First-principles data

Compound & System & Functional & Remark & Result \\
\hline
gas-phase reaction [NbMe5]2 → 2 NbMe5 & - & PBE0-D3(BJ) & not checked against measurements; the dimer is a loose pair & Δ_dissH(298 K) 14.6 kJ mol⁻¹; entropy change of the reaction at 298 K and 1 bar 155 J/(mol K) \\
the second transition state in the aqueous cleavage of the Si-H bond of SiH2(GeH3)-H (a cluster model of SiGe) by OH⁻ & 3 further explicit waters, etchant at 1 mol/L, associative path; at this point: Si-H breaks & B3LYP-D4/C-PCM & - & Si–H_LG distance (LG: leaving group) 2.308 angstrom; imaginary frequency magnitude 230 cm⁻¹ \\
theta-Al₂O₃ & vacancy–F defect pair (Vac_O–F_O), in its lowest form at each charge & r²SCAN & not checked against measurements & minimum eigenvalue of the elastic dipole tensor P(q = -1), electron chemical potential at the VBM (positive for a defect that expands the host) -4.2 eV; intermediate principal double-force moment of the defect (elastic dipole, positive = expansive), charge -1, Fermi level at the top of the valence band 2.1 eV; highest elastic dipole principal value for the defect with charge -1, Fermi level at the top of the valence band (expansion positive) 13.1 eV \\
an isolated pair of neutral Zn and Re atoms & lowest electronic state found & scalar-relativistic r²SCAN & - & energy of the second-lowest electron configuration found relative to the lowest at r = 0.6 Å 0.64 eV; energy of the second-lowest electron configuration found relative to the lowest at r = 0.7 Å 0.54 eV; energy of the second-lowest electron configuration found relative to the lowest at r = 0.8 Å 0.48 eV; energy of the second-lowest electron configuration found relative to the lowest at r = 0.9 Å 0.44 eV; energy of the second-lowest electron configuration found relative to the lowest at r = 1 Å 0.44 eV; energy of the second-lowest electron configuration found relative to the lowest at r = 1.1 Å 0.10 eV \\